| Formula | Space group | System | Functional | Remark | Surface energy [J/m²] |
|---|---|---|---|---|---|
| hexagonal In$_3$Cu$_2$Au$_3$Pd (10-10) | P-62m | 13.2 Å thick layer | PET-MAD-S 1.6 (machine-learned potential) | - | 1.02 |
| PdNiCu2 | R-3m | (11-20) surface, 7.8 Å film | HSEsol | doubtful: it includes the strain energy of another functional's geometry | 1.71 |
| tetragonal CuBaPS$_4$ (100) | I-4 | 13.5 Å thick layer | DFT (PBEsol) | - | 0.16 |
| trigonal Zn$_7$AuPt$_2$ (11-20) | P3m1 | 4.3 Å thick layer | DFT (PBEsol) | - | 0.96 |